Calculated properties

GGA-PBEsol run on rock-salt lanthanum monotelluride (110), 6.8 Å thick film (remark: doubtful) finished: electronic density of states near the Fermi level (within about 0.2 eV) = 0.633 states/eV per atom
SevenNet-l3i5 (machine-learned potential) run on MgZnO2 (100) in No. 31, 4.9 Å thick film finished: surface energy = 1.13 J/m²